Calculated properties

With r²SCAN+rVV10, we obtain for α-PbO2-type TiO2 with 1 Sc for Ti and 1 Sb for Ti in 8 formula units (lowest arrangement found, stress-free, space group C2) (remark: not checked against measurements; the α-PbO2-type cell's phonons weren't tested) an average Ti–ligand bond length of 1.937 Å, a Ti effective coordination number of 5.4, an average Sb–ligand bond length of 1.993 Å, a Sb effective coordination number of 6, an average Sc–ligand bond length of 2.084 Å and a Sc effective coordination number of 5.9.

Calculations on wurtzite GaN co-doped with Mg (8.33% of cation sites) and Nb (4.17% of cation sites) (fully relaxed, one Ga42Mg4Nb2N48 SQS, uniform switching through the layered hexagonal (P6_3/mmc) structure) with HSE06 on r²SCAN+rVV10 geometries yield a calculated band gap (at the transition state) of 2.65 eV.

With rev-vdW-DF2, we obtain for a 5-layer stack of BN in Ab Ba Cb Bc Cb stacking (site letters run upward through the stack, cations lowercase and anions uppercase) (remark: not checked against measurements) an energy of the valence band top measured from the vacuum level above of -6.036 eV and an energy of the conduction band bottom with the top-side vacuum level set to zero of -1.882 eV.

With HSE06 on r²SCAN+rVV10 geometries, we obtain for rock salt GaN with Sc on 33.3% of the cation sites (stress-free, one quasi-random Ga32Sc16N48 cell) (remark: not checked against measurements) a valence-band maximum relative to that of the wurtzite phase, aligned at the anions of 0.77 eV and a conduction band minimum relative to that of the wurtzite phase, anion-aligned of 0.28 eV.

Calculations on an O atom (bonded to 2 Ga and 2 Zn at 1.89 to 2.01 Å) in amorphous In-Ga-Zn-O (In:Ga:Zn = 3:1:2) (quenched, defect-free, sample ID 1) with HSE06 on r²SCAN geometries (remark: such values missed their lab check; a learned potential made the glass) yield a ¹⁷O quadrupolar coupling constant C_Q of 2.38 MHz.

With harmonic transition-state theory on RPBE//rev-vdW-DF2, we obtain for the W(110) surface reaction step Al(CH3)3(s) + WCl5(s) → Al(CH3)3Cl(s) + WCl4(s), with (s) denoting an adsorbed surface species (remark: only an estimate, as no saddle converged) a log10 of the forward rate coefficient in s⁻¹ per surface site at 200 °C, for unit coverages of the reactants of 10.2, a log10 of the forward rate coefficient in s⁻¹ per surface site at 300 °C, for unit coverages of the reactants of 10.8 and a log10 of the forward rate coefficient in s⁻¹ per surface site at 400 °C, for unit coverages of the reactants of 11.2.

Calculations on cobalt substituting for lanthanum in hexagonal La2O3 (P-3m1) (ground-state structure at each charge state q) with r2SCAN (remark: not checked against measurements) yield a defect relaxation volume in charge state -2 at EF = E_VBM of 3.6 Å^3 and an Ω_rel for q = -2 with EF at the conduction-band minimum of 3.0 Å^3.

Calculations on a neutral S atom interacting with a neutral Cl atom in vacuum (lowest unrestricted SCF solution located) with scalar-relativistic LDA (remark: unlike r2SCAN's) yield a net number of unpaired electrons at 0.7 Å of 1.

Calculations on substitutional vanadium in Si (net charge: -1, number of unpaired electrons: 2) with HSE06 (remark: from a small supercell, whose images affect the defect strongly) yield a diagonal element of the isotropic on-site force-constant matrix of V of 12.2 eV/Å².

With r2SCAN, we obtain for Mn at the bcc Mo Σ9 (114)[1-10] symmetric tilt GB (Γ = 1/0.84 atoms/nm²) (remark: not checked against measurements) a free-surface segregation energy, ΔE_seg^FS, relative to substitutional solute in bulk Mo, for the lowest-energy site on either fracture surface (negative = segregation favored) of -1.15 eV.

With HSE06, we obtain for a complex of an interstitial copper atom and aluminum substituting for silicon in α-quartz SiO2 (P3_221) (charge -1, spin 1/2, about C2 symmetry, nucleus: O with 1 Si at 1.60 Å, 1 Al at 1.75 Å and 1 Cu at 2.07 Å, 2.07 Å from the atom with the most spin, mean of 2 alike) (remark: this charge is never the stable one) an a_iso(¹⁷O) of -17.4 MHz, a uniaxial hyperfine constant b of the oxygen-17 nucleus (A∥ = a + 2b) of -2.10 MHz, a ¹⁷O CQ of -3.65 MHz, a η of 0.85, a site spin magnetisation (Voronoi-cell integration) of 0.016 electrons and a Ns↑ − Ns↓ in the atom's PAW sphere of 0.002 electrons.

With r2SCAN, we obtain for Sb-substituted Si3Ge (P-4m2, 4.17% of the Si sublattice, dopant concentration 1.5×10²¹ cm⁻³) (ordered alloy, periodic array of neutral dopants, site beside 2 Si and 2 Ge, at the undoped r2SCAN lattice, site symmetry mm2, no spin-orbit coupling) (remark: not checked against measurements; another form is close in energy, and other methods may prefer it) an electron Fermi energy (EF − Ec) from the unperturbed host band structure at the same carrier concentration of 0.539 eV and a Fermi-level DOS of the undoped crystal in the rigid-band approximation (RBA) at the same electron density n of 7e+21 per eV per cm³.